Computed values

WTi3Si4 (Pmmm) by PBE -> ΔH_f -0.38 eV per atom
GaCr3O (Pm-3m), with the lattice vectors of Cr3GaN by PBEsol -> calculated band gap 0.00 eV
Pt (Fm-3m) by revTPSS -> compression modulus 291 GPa [experiment: bulk modulus = 280 GPa (isothermal)]
HfZrO4 (P-4m2), -1.6% biaxial strain in the (110) plane by PBEsol -> softest optical mode frequency at q = 0 (negative if unstable) 116.0 cm^-1, mean electronic dielectric constant ε_∞ 5.406